[LAK on r²SCAN geometries] amorphous Ga-Zn-O with Ga:Zn = 1:2, O atom (bonded to 2 Ga and 1 Zn at 1.82 to 1.95 Å), defect-free, quenched sample 3 (remark: such values missed their lab check; a learned potential made the glass): C_Q(¹⁷O) = 4.35 MHz